formula; space group; method; result
TlZnF3; Pm-3m; r²SCAN with spin-orbit coupling; "spin splitting at the top of the valence band with the r2SCAN meta-GGA 0.000 meV; r2SCAN Rashba coefficient α_R at the valence band maximum 0.00 eV Å; r2SCAN spin splitting at the conduction band minimum 0.000 meV; r2SCAN Rashba coefficient α_R at the CBM 0.00 eV Å; valley splitting energy at the top of the valence band with the r2SCAN meta-GGA 0.000 meV"
La2Au3Zn3Sb2; P-4m2; DFT (r2SCAN); formation enthalpy -0.62 eV atom⁻¹